## a-Zr33.33O66.67, substitutional cerium impurity at the zirconium site, site-to-site average
HSE results
remark: this method missed its lab check; a learned potential made the glass; only 2 of 6 sites gave a value
vertical defect level above Ev, charge state +1 to 0: 2.26 eV
unrelaxed charge transition level, energy below E_CBM, +1 → 0 in the +1 geometry: 2.93 eV